Simulation summary

According to MACE-MPA-0 (machine-learned potential), SnGe2S3 [C2/m] has a lowest zone-centre optic mode frequency (negative when imaginary) of -81.90 cm-1.
At the r2SCAN+D3(BJ) level, tetragonal ordered Sc0.6In0.4N [I4/mmm, no. 139] (+1.5% (001) biaxial strain, out-of-plane dimension fixed) (remark: without LO-TO splitting) shows a highest Γ-point phonon frequency of 641 cm-1.